Compound; Case; Theory; Remark; Result
clean Si(001)-2×1; "band of the Sb-H stretch of SbH2 bonded to Si (the lower in wavenumber of 2 such; one mode per cell) at the reacting site after the step SbH3(g) → SbH2* + H* (at the two atoms of one dimer (bare Si and bare Si)), 2.4 nm² cell"; PBEsol; "not checked against measurements; the product may have lower forms; rough, from few k-points"; in-plane IR intensity per cell (x + y) 7.6 km/mol
α-cristobalite SiO2(101) with 4.9 single silanols per nm²; band of the bend of OH bonded to Si (2 modes per cell) at the reacting site after the step O-MoCl4* + H2O → O-MoCl3(OH)* + HCl (earlier: MoCl5 binds at O-H and loses Cl as HCl), 1.6 nm² cell; PBEsol; "not checked against measurements; the product may have lower forms"; surface-normal component of the infrared intensity per cell 140 km/mol